At the r²SCAN level, Lu2Si2Se7 (#12) shows a Debye temperature derived from elastic moduli of 237.6 K.

According to GGA-PBEsol, Cd3Zn2Te5 (#119) has a Debye temperature derived from elastic moduli of 180.4 K.

At the r²SCAN level, SnSiGe2 (#25) shows a Debye temperature derived from elastic moduli of 348.5 K.

According to r²SCAN, Sr2SbI (#166) has a Debye temperature derived from elastic moduli of 176.0 K.

According to GGA-PBEsol, SrGeS2 (#123) has a Debye temperature derived from elastic moduli of 339.8 K.

At the r²SCAN level, RuPd3Ni2Si3 (#38) shows a Debye temperature derived from elastic moduli of 373.4 K.

At the r²SCAN level, VPdS2 (#187) shows a Debye temperature derived from elastic moduli of 410.1 K.

At the PET-MAD-S 1.6 (machine-learned potential) level, In3Ga2AsSb4 (#44) shows a Debye temperature derived from elastic moduli of 223.4 K.

According to GGA-PBEsol, CrNi2AuN (#123) (remark: not the ground state) has a Debye temperature derived from elastic moduli of 418.3 K.

At the MACE-MPA-0 (machine-learned potential) level, V3Fe2 (#12) shows a Debye temperature derived from elastic moduli of 447.4 K.

According to r²SCAN, Sb2SSe2 (#9) (remark: doubtful: it relaxed to a cell whose proportions differ from the given one's by over 8%) has a Debye temperature derived from elastic moduli of 119.7 K.

At the PET-OMAD-S+D3(BJ) (machine-learned potential) level, Ga4PAs3 (Amm2) shows a Debye temperature derived from elastic moduli of 329.3 K.

At the GFN1-xTB (tight binding) level, hcp tin shows a Debye temperature derived from elastic moduli of 334.8 K. In the lab, Sn (phase not stated) shows a Debye temperature of 200 K (low-temperature limit).

At the HSE level, YCuS2 (#12) (in the YCuSe2 lattice) shows a Debye temperature derived from elastic moduli of 307.7 K.

According to r²SCAN+rVV10, NiAs-type scandium monotelluride has a Debye temperature derived from elastic moduli of 296.1 K.

According to GGA-PBEsol, MgCdSTe (#160) has a Debye temperature derived from elastic moduli of 203.3 K.